{"compound": "monoclinic HfO2", "space_group": "P2_1/c, no. 14", "system": "strontium dopant on a hafnium site neighboring an oxygen vacancy (Sr_Hf–V_O), charge -1, spin 1/2, on the O site with 3 Hf at a mean 2.08 Å, about C1 symmetry, nucleus: Hf with 6 O at 1.98 to 2.24 Å, 3.56 Å from the atom with the most spin", "method": "PBEsol on HSE06 geometries", "remark": "hardly checked against measurements for such a metal; the orbital term is left out, and may be large; the isotropic part lacks core polarization", "A_iso(¹⁷⁷Hf) [MHz]": 138, "¹⁷⁷Hf dipolar HFC A_dip (A∥ = A_iso + 2A_dip) [MHz]": 12.1}
{"compound": "hexagonal La2O3", "system": "hafnium dopant on a lanthanum site neighboring a lanthanum vacancy (Hf_La–V_La), charge -1, spin 1/2, about C1 symmetry, nucleus: Hf with 6 O at 2.07 to 2.15 Å, part of the defect, 3.37 Å from the atom with the most spin", "method": "r²SCAN on HSE06 geometries", "remark": "this charge is never the stable one; not fully relaxed; the isotropic part lacks core polarization", "A_iso(¹⁷⁷Hf) [MHz]": -13.6, "¹⁷⁷Hf dipolar HFC A_dip (A∥ = A_iso + 2A_dip) [MHz]": 0.81}
{"compound": "HfZrO4", "space_group": "Pc, no. 7", "system": "aluminum dopant on a hafnium site neighboring a lanthanum dopant on a hafnium site (Al_Hf–La_Hf), polar orthorhombic phase, Hf and Zr in alternate (001) planes, charge -1, spin 1/2, about C1 symmetry, nucleus: Hf with 7 O at 2.08 to 2.20 Å, 3.55 Å from the atom with the most spin", "method": "HSE06", "remark": "this charge is never the stable one; the isotropic part lacks core polarization", "A_iso(¹⁷⁷Hf) [MHz]": -10.8, "¹⁷⁷Hf dipolar HFC A_dip (A∥ = A_iso + 2A_dip) [MHz]": 0.35}
{"compound": "monoclinic ZrO2", "space_group": "P2_1/c, no. 14", "system": "hafnium dopant on a zirconium site neighboring a niobium dopant on a zirconium site (Hf_Zr–Nb_Zr), charge -1, spin 1, about C1 symmetry, nucleus: Hf with 7 O at 2.06 to 2.25 Å, part of the defect, 4.06 Å from the atom with the most spin", "method": "r²SCAN on HSE06 geometries", "remark": "hardly checked against measurements for such a metal; the isotropic part lacks core polarization", "A_iso(¹⁷⁷Hf) [MHz]": 2.50, "¹⁷⁷Hf dipolar HFC A_dip (A∥ = A_iso + 2A_dip) [MHz]": 0.28}
{"compound": "HfSiO4", "space_group": "I41/amd", "system": "Si on Hf's site next to Y on Hf's site, charge -2, spin 1/2, about C1 symmetry, nucleus: Hf with 8 O at 2.03 to 2.31 Å, 3.45 Å from the atom with the most spin", "method": "DD-PBE0 on HSE06 geometries", "remark": "the isotropic part lacks core polarization", "A_iso(¹⁷⁷Hf) [MHz]": -1.69, "¹⁷⁷Hf dipolar HFC A_dip (A∥ = A_iso + 2A_dip) [MHz]": -0.04}
{"compound": "corundum (Al2O3)", "system": "calcium dopant on an aluminum site neighboring a hafnium dopant on an aluminum site (Ca_Al–Hf_Al), charge +1, spin 1/2, about C1 symmetry, nucleus: Hf with 6 O at 2.00 to 2.07 Å, part of the defect, 5.35 Å from the atom with the most spin", "method": "HSE06", "remark": "the isotropic part lacks core polarization", "A_iso(¹⁷⁷Hf) [MHz]": -0.17, "¹⁷⁷Hf dipolar HFC A_dip (A∥ = A_iso + 2A_dip) [MHz]": 0.03}
{"compound": "low quartz (SiO2)", "system": "hafnium dopant on a silicon site neighboring a tin dopant on a silicon site (Hf_Si–Sn_Si), charge -1, spin 1/2, about C1 symmetry, nucleus: Hf with 4 O at 1.87 to 1.94 Å, part of the defect, 3.49 Å from the atom with the most spin", "method": "r²SCAN on HSE06 geometries", "remark": "a lower, rearranged state exists; the isotropic part lacks core polarization", "A_iso(¹⁷⁷Hf) [MHz]": 7.64, "¹⁷⁷Hf dipolar HFC A_dip (A∥ = A_iso + 2A_dip) [MHz]": 0.22}